Computed values

Si0.5Ge0.5(100)-(2×1), with one H on each dimer atom, surface Si atom (bonded to 3 Ge, and to Ti of the adsorbate; level with the adsorbate-free surface's top heavy atom) beside the adsorbed product of the step Si-H* + TiCl4 → Si-TiCl3* + HCl, coverage 0.82 per nm² by HSE06 ΔSCF on r2SCAN+rVV10 geometries (remark: its lab check passed, but had no case like this; one random arrangement of the alloy; the product may have lower forms) => core-level Si 2p3/2 binding energy (from the vacuum level of the adsorbate-free surface, calibrated to one measured line) 103.87 eV, core-level Si 2p3/2 binding-energy shift (relative to the substrate's own line) -0.13 eV
Si(100)-(2×1) with one NH2 and one H coadsorbed on each dimer in a non-alternating arrangement along the row, Si atom (in SiH3; bonded to 3 H, and to N of the surface) of reacted Si2H6 (split into H5NSi (with NH2 from the slab, with no bond to the surface) and SiH3 (on Si)), surface coverage 0.85 nm⁻² by PBEsol ΔSCF on r2SCAN+rVV10 geometries (remark: its lab check passed, but had no case like this; other products may be lower) => core-level Si 2p3/2 binding energy (from the vacuum level of the adsorbate-free surface, calibrated to one measured line) 105.32 eV, core-level Si 2p3/2 binding-energy shift (relative to the substrate's own line) 1.93 eV